Formula  Symmetry  System  Functional  Atomic volume [Å³ per atom]
Pt2TiZrSi2  P-4m2  -0.8% biaxial strain parallel to (100)  r²SCAN  18
MgBeCd4Se2Te4  C2  -  r²SCAN  30
BAl3N3P  Amm2  -  PBEsol  11
Rb2ZnF6  Fm-3m  -  PBEsol  17